Computed values

Task: estimate the r2SCAN+rVV10 result for the reaction [CH3S]* + Mo(CO)6 → [CH3S]Mo(CO)5* + CO at a full inhibitor layer of methanethiol (bound by MeSH → CH3S* + ½ H2; 6.2 per nm²), less one molecule per cell, on bare TiN(100) (1.78 nm² cell) (remark: not checked against measurements).
Answer: TS energy relative to separated reactants 1.07 eV, energy barrier with respect to the adsorbed state 1.46 eV, adsorbed-product state energy with respect to the isolated reactants 0.64 eV and reaction energy from the separated reactants to the separated products 0.65 eV

Task: estimate the transition-state theory on ωB97M-V//r2SCAN+rVV10 result for HfCl4 adsorbed on a full inhibitor layer of pivalic acid (bound by tBuCOOH + OH* → C5H9O2* + H2O; 3.3 per nm²), less one molecule per cell, on amorphous HfO2 with 6.7 OH per nm² (1.19 nm² cell) (remark: not checked against measurements; one patch of a glass that a learned potential made; with estimated vibrations).
Answer: activation energy of non-dissociative desorption at 250 °C (Arrhenius) 2.11 eV, log10 of the molecular desorption rate constant in s⁻¹ at 150 °C -6.9, log10 of the molecular desorption rate constant in s⁻¹ at 250 °C -2.1 and log10 of the molecular desorption rate constant in s⁻¹ at 350 °C 1.1

Task: estimate the optB88-vdW//r2SCAN+rVV10 result for the reaction O-H* + ZrCp(NMe2)3 → O-Zr(C5H5)(NMe2)2* + HNMe2 (ZrCp(NMe2)3 = (cyclopentadienyl)tris(dimethylamido)zirconium) at a full inhibitor layer of (dimethylamino)trimethylsilane (bound by SiMe3(NMe2) + H* → SiC3H9* + C2H7N; 2.8 per nm²), less one molecule per cell, on a-SiO$_{2}$ with an OH site density of 4.1 sites/nm² (slab cell with a surface area of 1.45 nm²) (remark: not checked against measurements; one patch of a glass that a learned potential made; the slab has a lower form).
Answer: adsorbed-product state energy with respect to the isolated reactants -1.32 eV

Task: estimate the optB88-vdW//r2SCAN+rVV10 result for the reaction Ru(EtCp)2 → C14H17Ru* + H* (by C-H scission; Ru(EtCp)2 = bis(ethylcyclopentadienyl)ruthenium) at a full inhibitor layer of butanethiol (bound by BuSH → C4H9S* + ½ H2; 6.1 per nm²) on bare W(110) (1.48 nm² cell) (remark: not checked against measurements; from a constrained structure, not a true saddle).
Answer: TS energy relative to separated reactants 5.61 eV, energy barrier with respect to the adsorbed state 6.22 eV and change in transition-state energy on inhibition, inhibited minus uninhibited, most favourable site on each surface 8.73 eV